Relaxed structures from a DFT study of Ge substituting for Al at the Σ5 (310)[001] symmetric tilt grain boundary in CsCl-type RhAl

They can include metastable forms and reference structures, such as a clean host or a free molecule. Learned potentials proposed many of the starting structures, and made any amorphous part.

A slab (Al77GeRh78), relaxed in r2SCAN with the first 24 atoms held:
156
Lattice="8.9356 0 0 0 9.419 0 0 0 38.47" pbc="T T F"
Al 1.491 3.22 15.878
Al 4.47 3.22 15.878
Al 7.448 3.22 15.878
Rh 0.002 1.298 16.538
Rh 2.98 1.298 16.538
Rh 5.959 1.298 16.538
Al 1.491 6.065 16.52
Al 4.47 6.065 16.52
Al 7.448 6.065 16.52
Rh 0.002 4.334 17.822
Rh 2.98 4.334 17.822
Rh 5.959 4.334 17.822
Al 1.491 8.882 17.813
Al 4.47 8.882 17.813
Al 7.448 8.882 17.813
Rh 0.002 1.294 19.109
Rh 2.98 1.294 19.109
Rh 5.959 1.294 19.109
Al 1.491 6.041 19.126
Al 4.47 6.041 19.126
Al 7.448 6.041 19.126
Al 1.491 3.213 19.758
Al 4.47 3.213 19.758
Al 7.448 3.213 19.758
Al 1.492 3.183 6.508
Al 4.47 3.183 6.508
Al 7.449 3.183 6.508
Rh 0.002 1.373 7.343
Rh 2.981 1.373 7.342
Rh 5.959 1.373 7.342
Al 1.491 8.888 8.114
Al 4.47 8.888 8.114
Al 7.448 8.888 8.114
Rh 0.003 4.236 8.2
Rh 2.981 4.236 8.2
Rh 5.96 4.236 8.2
Al 1.491 2.372 9.122
Al 4.47 2.372 9.122
Al 7.448 2.372 9.122
Rh 0.001 7.109 9.135
Rh 2.979 7.109 9.135
Rh 5.958 7.109 9.134
Al 1.491 5.226 9.983
Al 4.47 5.226 9.983
Al 7.448 5.226 9.983
Rh 0.002 0.482 10.09
Rh 2.98 0.482 10.09
Rh 5.959 0.482 10.09
Al 1.491 7.98 10.947
Al 4.469 7.98 10.947
Al 7.448 7.98 10.947
Rh 0.002 3.31 11.011
Rh 2.981 3.31 11.011
Rh 5.959 3.31 11.011
Al 1.491 1.412 11.94
Al 4.469 1.412 11.94
Al 7.448 1.412 11.94
Rh 0.002 6.095 11.978
Rh 2.98 6.095 11.978
Rh 5.959 6.095 11.978
Al 1.491 4.203 12.873
Al 4.47 4.203 12.873
Al 7.448 4.203 12.873
Rh 0.002 8.922 12.862
Rh 2.98 8.922 12.862
Rh 5.959 8.922 12.862
Rh 0.002 2.343 13.82
Rh 2.98 2.343 13.82
Rh 5.958 2.343 13.82
Al 1.491 7.047 13.834
Al 4.47 7.047 13.834
Al 7.448 7.047 13.834
Al 1.491 0.436 14.751
Al 4.469 0.436 14.751
Al 7.448 0.436 14.751
Rh 0.002 5.09 14.783
Rh 2.98 5.09 14.783
Rh 5.959 5.09 14.783
Rh 0.002 7.951 15.736
Rh 2.981 7.951 15.736
Rh 5.959 7.951 15.736
Rh 0.001 7.935 19.903
Rh 2.979 7.935 19.902
Rh 5.958 7.935 19.902
Al 1.491 0.422 20.874
Al 4.469 0.422 20.874
Al 7.448 0.422 20.874
Rh 0.001 5.079 20.887
Rh 2.98 5.079 20.887
Rh 5.959 5.08 20.887
Rh 0.001 2.323 21.839
Rh 2.98 2.323 21.839
Rh 5.958 2.323 21.837
Al 1.491 7.029 21.794
Al 4.47 7.029 21.795
Al 7.448 7.029 21.795
Al 1.491 4.175 22.773
Al 4.47 4.175 22.772
Al 7.448 4.175 22.773
Rh 0.002 8.91 22.781
Rh 2.98 8.91 22.781
Rh 5.959 8.91 22.78
Al 1.491 1.391 23.691
Al 4.471 1.39 23.692
Al 7.447 1.39 23.692
Rh 0.002 6.086 23.697
Rh 2.981 6.086 23.697
Rh 5.959 6.086 23.698
Al 1.491 7.978 24.648
Al 4.471 7.979 24.649
Al 7.446 7.979 24.649
Rh 0.002 3.263 24.665
Rh 2.981 3.263 24.665
Rh 5.959 3.261 24.661
Rh 0.002 0.46 25.596
Rh 2.98 0.46 25.596
Rh 5.959 0.458 25.599
Al 1.491 5.154 25.596
Al 4.471 5.154 25.598
Al 7.447 5.154 25.598
Rh 0.001 7.05 26.514
Rh 2.981 7.05 26.514
Rh 5.959 7.05 26.521
Al 1.491 2.331 26.576
Al 4.472 2.329 26.578
Al 7.446 2.329 26.578
Rh 5.959 4.204 27.448
Rh 0.001 4.208 27.457
Rh 2.982 4.209 27.457
Al 1.491 8.967 27.482
Al 4.464 8.971 27.487
Al 7.454 8.971 27.487
Al 1.491 6.114 28.396
Al 4.467 6.106 28.412
Al 7.451 6.106 28.412
Rh 0.004 1.45 28.512
Rh 2.978 1.45 28.512
Rh 5.959 1.453 28.521
Rh 0.005 8.013 29.275
Rh 2.977 8.013 29.275
Rh 5.959 8.024 29.27
Al 1.491 3.328 29.473
Al 4.456 3.332 29.482
Al 7.461 3.332 29.482
Rh 0.028 5.241 30.204
Rh 2.954 5.241 30.205
Rh 5.959 5.21 30.184
Al 1.491 0.406 30.336
Al 4.455 0.418 30.352
Al 7.464 0.418 30.351
Al 4.516 6.961 31.207
Al 7.403 6.961 31.207
Ge 1.49 6.851 31.408
Rh 0.011 8.713 31.976
Rh 2.973 8.712 31.976
Rh 5.96 8.793 31.979

A slab (Al77GeRh78), relaxed in r2SCAN with the first 24 atoms held:
156
Lattice="8.9356 0 0 0 9.419 0 0 0 38.47" pbc="T T F"
Al 1.491 3.22 15.878
Al 4.47 3.22 15.878
Al 7.448 3.22 15.878
Rh 0.002 1.298 16.538
Rh 2.98 1.298 16.538
Rh 5.959 1.298 16.538
Al 1.491 6.065 16.52
Al 4.47 6.065 16.52
Al 7.448 6.065 16.52
Rh 0.002 4.334 17.822
Rh 2.98 4.334 17.822
Rh 5.959 4.334 17.822
Al 1.491 8.882 17.813
Al 4.47 8.882 17.813
Al 7.448 8.882 17.813
Rh 0.002 1.294 19.109
Rh 2.98 1.294 19.109
Rh 5.959 1.294 19.109
Al 1.491 6.041 19.126
Al 4.47 6.041 19.126
Al 7.448 6.041 19.126
Al 1.491 3.213 19.758
Al 4.47 3.213 19.758
Al 7.448 3.213 19.758
Al 1.491 3.187 6.505
Al 4.459 3.163 6.511
Al 7.461 3.163 6.512
Rh 5.959 1.362 7.341
Rh 0.039 1.352 7.356
Rh 2.944 1.352 7.355
Ge 1.491 8.799 7.937
Al 4.482 8.897 8.133
Al 7.435 8.896 8.133
Rh 0.003 4.224 8.198
Rh 2.981 4.224 8.197
Rh 5.96 4.22 8.196
Al 1.491 2.386 9.142
Al 4.464 2.364 9.124
Al 7.454 2.364 9.124
Rh 0.029 7.13 9.129
Rh 2.951 7.13 9.129
Rh 5.958 7.113 9.133
Al 1.491 5.224 9.986
Al 4.464 5.231 9.97
Al 7.454 5.231 9.97
Rh 0.01 0.48 10.092
Rh 2.971 0.48 10.092
Rh 5.958 0.483 10.095
Al 4.463 7.981 10.947
Al 7.454 7.981 10.947
Rh 0 3.313 11.014
Rh 2.982 3.313 11.014
Rh 5.959 3.31 11.005
Al 1.491 7.984 10.971
Al 1.491 1.414 11.944
Al 4.464 1.412 11.938
Al 7.453 1.412 11.938
Rh 0 6.095 11.974
Rh 2.982 6.095 11.974
Rh 5.959 6.096 11.97
Al 1.491 4.203 12.875
Al 4.473 4.202 12.872
Al 7.444 4.202 12.872
Rh 0 8.922 12.868
Rh 2.981 8.922 12.867
Rh 5.958 8.921 12.859
Rh 0.002 2.343 13.821
Rh 2.98 2.344 13.821
Rh 5.958 2.341 13.817
Al 1.491 7.046 13.835
Al 4.47 7.047 13.833
Al 7.447 7.047 13.833
Al 1.491 0.436 14.754
Al 4.471 0.436 14.752
Al 7.446 0.436 14.752
Rh 0.001 5.091 14.781
Rh 2.981 5.091 14.781
Rh 5.959 5.091 14.781
Rh 0.001 7.95 15.736
Rh 2.981 7.95 15.737
Rh 5.959 7.95 15.735
Rh 0.001 7.935 19.904
Rh 2.979 7.935 19.904
Rh 5.958 7.935 19.904
Al 1.491 0.422 20.874
Al 4.469 0.422 20.874
Al 7.448 0.422 20.874
Rh 0.001 5.08 20.887
Rh 2.98 5.08 20.887
Rh 5.958 5.08 20.887
Rh 0.001 2.323 21.838
Rh 2.98 2.323 21.838
Rh 5.958 2.324 21.838
Al 1.491 7.029 21.795
Al 4.469 7.029 21.795
Al 7.448 7.029 21.796
Al 1.491 4.176 22.772
Al 4.469 4.176 22.773
Al 7.448 4.176 22.773
Rh 0.002 8.911 22.782
Rh 2.98 8.911 22.782
Rh 5.959 8.911 22.781
Al 1.491 1.392 23.691
Al 4.469 1.392 23.691
Al 7.448 1.392 23.691
Rh 0.002 6.087 23.699
Rh 2.98 6.087 23.699
Rh 5.959 6.087 23.699
Al 1.491 7.979 24.65
Al 4.469 7.979 24.65
Al 7.448 7.979 24.65
Rh 0.002 3.264 24.663
Rh 2.98 3.264 24.663
Rh 5.959 3.264 24.663
Rh 0.001 0.461 25.597
Rh 2.98 0.461 25.597
Rh 5.958 0.461 25.597
Al 1.491 5.155 25.599
Al 4.469 5.155 25.599
Al 7.448 5.155 25.599
Rh 0.001 7.051 26.52
Rh 2.98 7.051 26.52
Rh 5.958 7.051 26.52
Al 1.491 2.332 26.577
Al 4.469 2.332 26.577
Al 7.448 2.332 26.577
Rh 0.001 4.207 27.453
Rh 2.98 4.207 27.453
Rh 5.958 4.207 27.453
Al 1.49 8.972 27.482
Al 4.469 8.972 27.482
Al 7.447 8.972 27.482
Al 1.49 6.107 28.412
Al 4.469 6.107 28.412
Al 7.447 6.107 28.412
Rh 0.002 1.451 28.514
Rh 2.98 1.451 28.514
Rh 5.959 1.451 28.513
Rh 0.001 8.021 29.276
Rh 2.98 8.021 29.276
Rh 5.958 8.021 29.276
Al 1.49 3.331 29.485
Al 4.469 3.331 29.485
Al 7.447 3.331 29.485
Rh 0.001 5.225 30.194
Rh 2.979 5.225 30.194
Rh 5.958 5.225 30.194
Al 1.49 0.415 30.345
Al 4.469 0.415 30.345
Al 7.448 0.415 30.345
Al 1.49 6.965 31.219
Al 4.469 6.965 31.219
Al 7.447 6.965 31.219
Rh 0.001 8.77 31.984
Rh 2.98 8.77 31.984
Rh 5.958 8.77 31.984
